| crystal | space group | case | functional | remark | result |
|---|---|---|---|---|---|
| NiMnO3 | C2/m | - | HSE06 (on a learned potential's structures, which DFT didn't relax again where its forces were small, with any size correction from that potential's own relaxations, and in HSE06's lattice) | here with no correction for the supercell's size | E_m (Cu_i, lowest-barrier path, HSE06) 0.53 eV |
| ScNbFe3Ni | R3m | (0001) surface | r2SCAN | - | specific surface energy 2.33 J m⁻² |